First-principles data

compound	symmetry	expt.	method	result
SrIr2Si2	I4/mmm	-	Eliashberg theory (on r2SCAN's linear response, with PBEsol's spin-orbit correction)	Sommerfeld coefficient γ (r2SCAN, SOC-corrected where applicable) 3.43 mJ/(mol K²); anisotropic Eliashberg T_c (r2SCAN, with any spin-orbit correction) 0.0 K; total EPC strength 0.23; superconducting critical temperature T_c from the isotropic Eliashberg equations 0.0 K; product λ⟨ω²⟩ of EPC constant and mean square phonon frequency in r2SCAN, with any SOC correction 166 meV²; Allen-Dynes logarithmic average frequency ω_ln (r2SCAN, any SOC correction included) 19.3 meV
LiNbO3-type zinc metastannate	-	band gap 3.4 eV	DD-RSH-CAM with spin-orbit coupling	theoretical bandgap 4.37 eV